Computed values

We ran SevenNet-l3i5 (machine-learned potential) on CdPbCaO2Cl2 (Cm) and found that its lowest ω_opt(Γ) (< 0 if imaginary) is 50.87 cm^-1.
When FeSi-type RuSi (P213) (-1% uniaxial strain along [110]) is calculated with DFT (PBEsol), the lowest ω_opt(Γ) (< 0 if imaginary) is 164.0 cm^-1.